Computed values

r2SCAN meta-GGA gives ZrC [Fm-3m] (in tension along [111], other stresses relaxed) (remark: past the first instability in r2SCAN) an elastic strain energy per atom under a tensile strain of 17.5% of 447.8 meV per atom, an elastic strain energy per atom under a tensile strain of 20% of 569.1 meV per atom, an elastic strain energy per atom under a tensile strain of 22.5% of 699.2 meV per atom, an elastic strain energy per atom under a tensile strain of 25% of 836.3 meV per atom, an elastic strain energy per atom under a tensile strain of 27.5% of 978.8 meV per atom and an elastic strain energy per atom under a tensile strain of 30% of 1125.3 meV per atom.
r2SCAN meta-GGA gives HfN [Fm-3m] (in tension along [110], other stresses relaxed) (remark: past the first instability in r2SCAN) an elastic strain energy per atom under a tensile strain of 35% of 835.3 meV per atom, an elastic strain energy per atom under a tensile strain of 37.5% of 912.0 meV per atom, an elastic strain energy per atom under a tensile strain of 40% of 988.4 meV per atom, an elastic strain energy per atom under a tensile strain of 42.5% of 1064.0 meV per atom and an elastic strain energy per atom under a tensile strain of 45% of 1138.5 meV per atom.
r2SCAN meta-GGA predicts that Ni3Si [Pm-3m] (L12 structure, in tension along [100], other stresses relaxed) (remark: run without spin, though a magnetic state lies lower at the highest stress; past the first instability in r2SCAN) has an elastic strain energy per atom under a tensile strain of 35% of 647.6 meV per atom.
r2SCAN meta-GGA predicts that AlN [F-43m] (in shear on (111) along [1-10], other stresses relaxed) has a strain energy at 1.4% shear strain of 0.6 meV per atom, a strain energy at 3.5% shear strain of 3.7 meV per atom, a strain energy at 7% shear strain of 14.5 meV per atom, a strain energy at 10.5% shear strain of 31.7 meV per atom, a strain energy at 14% shear strain of 54.3 meV per atom and a strain energy at 17.5% shear strain of 81.2 meV per atom.
r2SCAN meta-GGA predicts that ZrO2 [P2_1/c] (baddeleyite structure, axes a < b < c, β = 99°, in tension along [001], other stresses relaxed) has an elastic strain energy per atom under a tensile strain of 1% of 0.7 meV per atom, an elastic strain energy per atom under a tensile strain of 2.5% of 4.6 meV per atom, an elastic strain energy per atom under a tensile strain of 3.8% of 10.9 meV per atom, an elastic strain energy per atom under a tensile strain of 5% of 19.9 meV per atom, an elastic strain energy per atom under a tensile strain of 6.2% of 31.3 meV per atom and an elastic strain energy per atom under a tensile strain of 7.5% of 44.4 meV per atom.
r2SCAN meta-GGA predicts that Al3Ta [I4/mmm] (D022 structure, in biaxial tension in (100), equal strains in the plane, free along its normal) has a strain energy at 0.8% biaxial strain of 1.8 meV per atom, a strain energy at 2% biaxial strain of 11.0 meV per atom, a strain energy at 4% biaxial strain of 41.5 meV per atom, a strain energy at 6% biaxial strain of 87.9 meV per atom and a strain energy at 8% biaxial strain of 145.9 meV per atom.
r2SCAN meta-GGA predicts that Ge3N4 [P63/m] (β-Si3N4-type structure, in shear on (0001) along [-12-10], other stresses relaxed) has a strain energy at 21% shear strain of 117.5 meV per atom, a strain energy at 24.5% shear strain of 159.5 meV per atom and a strain energy at 24.9% shear strain of 165.4 meV per atom.